Simulation summary

ferroelectric orthorhombic HfO2, aluminum replacing hafnium (Al_Hf), spin magnetic moments of 1 and 0 μB in charge states 0 and -1, respectively | DFT (r2SCAN) (remark: the same atoms are lower as another defect; such values missed their lab check) | effective phonon frequency ħΩ for charge state 0 in the 0/-1 configuration coordinate diagram 26 meV | relaxation energy in charge state -1, from the equilibrium geometry of charge state 0 1.30 eV | Huang–Rhys factor on the q = -1 potential energy surface, starting from the q = 0 structure 34 | effective phonon frequency ħΩ for charge state -1 in the 0/-1 configuration coordinate diagram 33 meV | photoluminescence linewidth at 0 K for recombination of a conduction-band electron with the defect in charge state 0 0.57 eV
HfSiO4 [I41/amd], Zn on Hf's site, net spin 1 μB at charge +1 and 0 μB at charge 0 | DFT (r2SCAN) (remark: the same atoms are lower as another defect; the spin is unsure; one charge would lose its carrier to a band; such values missed their lab check) | effective phonon frequency ħΩ for charge state +1 in the +1/0 configuration coordinate diagram 26 meV | relaxation energy in charge state 0, from the equilibrium geometry of charge state +1 0.38 eV | Huang–Rhys factor on the q = 0 potential energy surface, starting from the q = +1 structure 5.2 | effective phonon frequency ħΩ for charge state 0 in the +1/0 configuration coordinate diagram 35 meV | photoluminescence linewidth at 0 K for recombination of a conduction-band electron with the defect in charge state +1 0.42 eV
alpha-Al2O3 [R-3c], beryllium replacing aluminum (Be_Al), spin magnetic moments of 3 and 2 μB in charge states +2 and +1, respectively | hybrid DFT (HSE06) (remark: the spin is unsure; such values missed their lab check) | effective phonon frequency ħΩ for charge state +2 in the +2/+1 configuration coordinate diagram 56 meV | relaxation energy in charge state +1, from the equilibrium geometry of charge state +2 1.05 eV | Huang–Rhys factor on the q = +1 potential energy surface, starting from the q = +2 structure 15 | effective phonon frequency ħΩ for charge state +1 in the +2/+1 configuration coordinate diagram 59 meV | photoluminescence linewidth at 0 K for recombination of a conduction-band electron with the defect in charge state +2 0.55 eV
rhombohedral LaAlO3 [R-3c], vacancy of Al, net spin 0 μB at charge -1 and 1 μB at charge -2 | HISS (remark: one charge is never the lowest (negative U); one vibration describes it poorly; such values missed their lab check) | effective phonon frequency ħΩ for charge state -1 in the -1/-2 configuration coordinate diagram 90 meV | effective phonon frequency ħΩ for charge state -2 in the -1/-2 configuration coordinate diagram 42 meV